Computed values

We ran GGA-PBEsol on WSiO4 (P4/mmm, no. 123) (under 5 GPa pressure) and found that its crystallographic density Dx is 8.766 g/cm³, its average nearest-neighbor distance is 2.016 Å and its average nearest-neighbor distance at the 4-coordinate W site is 2.077 Å. We ran HSE06@PBE on HfWO5 (Pmn21) (-1.5% uniaxial strain along [001]) and found that its calculated E_gap is 2.50 eV. When ordered Mg0.5Cd0.25Zn0.25O (P3m1, no. 156) (biaxially strained by +2% in the (11-20) plane, cell otherwise fixed) is calculated with HSE06@PBE, the calculated E_gap is 2.33 eV. We ran GGA-PBEsol on PtIn2 (Fm-3m, no. 225) (ε_biax = +1% in the (001) plane) and found that its crystallographic density Dx is 10.81 g/cm³, its average nearest-neighbor distance is 2.768 Å, its minimum first-shell distance around Pt is 2.768 Å, its maximum distance from Pt to its first-shell neighbors is 2.768 Å and its strain perpendicular to the (001) plane is -1.172 %. Experiment gives unstrained PtIn2 (damiaoite, Fm-3m) a density of 10.94 g/cm³.